Calculated properties

r2SCAN+rVV10 shifted to the HSE06 gap gives Rb4S6SiSn (space group No. 8) a static refractive index n(0) of 1.93, an ion-clamped dielectric constant of 3.73, a n(589 nm) of 1.99, a long-wavelength refractive-index anisotropy of 0.109, a birefringence at 589 nm of 0.130 and an Abbe value of 20.
r2SCAN+rVV10 gives AuGa2Se4 (space group No. 111) a barycentre of the filled part of the Se 4p band referenced to the Fermi energy of -3.02 eV.